Calculated properties

Q: What does HSE06 give for a Si dangling bond (backed by three N) with P in place of the Si near the interface of Si3N4 on the polar faces of Al0.25Ga0.75N (5.1 Å into the amorphous Si3N4 from interface 2, the N face, (000-1), of Al0.25Ga0.75N against Si3N4) (remark: one site in one model; a metastable level; the defect moves or rebonds away from this site; a nearby site is lower; a lower state of another sort isn't counted; this method missed its lab check)?
A: The thermodynamic charge transition level ε(+2/+1) referenced to the Al0.25Ga0.75N valence band maximum is 1.43 eV.